Sr3CaNi4C4 in I-42m, tetragonal by revTPSS (remark: doubtful: it includes the strain energy of another functional's geometry) => mixing energy relative to CaNiC and SrNiC in the P42/mmc structure 4.675 meV/atom